Calculated properties

| formula | space group | system | method | remark | substitution energy E_sub [eV] |
|---|---|---|---|---|---|
| TiInTl2Cl6 | #148 | Mn_Ti defect, 1 out of 4 | PBEsol | - | 1.7 |
| wurtz-stannite CdAg2SiS4 | - | Ge_Si defect, 1 out of 4 | HSE06 | - | 1.0 |
| AgBC4N4 | #215 | Zn_N defect, 1 out of 16 | r2SCAN | doubtful | 4.9 |
| AgBSe2 | - | Al_B defect in a sheet, 1 out of 8 | MACE-MPA-0 (machine-learned potential) | - | -1.5 |
| Ni4Ti4Ge3Si5 | #6 | Pt_Ni defect (site 1 of 4), 1 out of 8 | PBEsol | - | -0.4 |
| A15 AuTa3 | - | Re_Ta defect, 1 out of 24 | PBEsol | - | 0.2 |
| In4Se3S | #186 | As_S defect, 1 out of 6 | PET-OMat-S (machine-learned potential) | doubtful: it includes the strain energy of another functional's geometry | 1.3 |
| SnTi3 | #221 | Mn_Ti defect, 1 out of 24 | r2SCAN+rVV10 | doubtful: the cells may be in different spin or electronic states, so their differences needn't come from the stated change | -0.1 |
| TlSr2SbO6 | #148 | Al_Tl defect, 1 out of 4 | PET-OMAD-S (machine-learned potential) | - | -5.7 |
| SnGe3S2Te2 | #6 | P_S defect (5-fold site), 1 out of 8 | PBEsol | - | 0.9 |
| Al5W | #182 | Ta_W defect, 1 out of 6 | PET-OMat-S (machine-learned potential) | - | -0.2 |
| Ca5Ir3O12 | P-62m | Pb substituting for Ir, 1 in 6 | HSE06 | - | 0.2 |
| AuPdO2 | #194 | Ga_Au defect, 1 out of 8 | PBEsol | - | -1.1 |
| Hg2GeSiAs4 | #82 | Ga_Hg defect (site 1 of 2), 1 out of 8 | SOGGA | doubtful: it includes the strain energy of another functional's geometry | -0.2 |
| SrCaNi4Sn2 | P-6m2 | In substituting for Sn, 1 in 8 | HSE06 | - | 0.7 |
| Ca5P8 | C2/m | K substituting for Ca (site 1 of 3), 1 in 10 | r2SCAN | - | 2.9 |